DFT results

At the TASK on r²SCAN geometries level, InAlP2 (P-4m2) with 1.56% of the P sites occupied by S (3.4×10²⁰ cm⁻³) (ordered alloy phase, periodic dopants in the neutral charge state, undoped r2SCAN lattice vectors, spin-orbit effects omitted) (remark: not checked against measurements) shows a doping-induced energy shift of the bottom level of the split CB edge manifold of -0.136 eV, a spectral weight of the lowest level of the split conduction band edge of 28 %, a change in energy on doping of the second-lowest level arising from the conduction band edge splitting of 0.007 eV and a fraction of conduction-band-edge spectral weight in the second lowest of the split levels of 70 %.
According to TASK on r²SCAN geometries, AlP (space group F-43m) doped with 7.6×10²⁰ cm⁻³ Te occupying 3.12% of the P sublattice (neutral dopants in a periodic supercell, undoped r2SCAN lattice parameters, without SOC) (remark: not checked against measurements) has a doping-induced energy shift of the bottom level of the split CB edge manifold of -0.273 eV, a spectral weight of the lowest level of the split conduction band edge of 33 %, a change in energy on doping of the second-lowest level arising from the conduction band edge splitting of -0.006 eV and a fraction of conduction-band-edge spectral weight in the second lowest of the split levels of 66 %.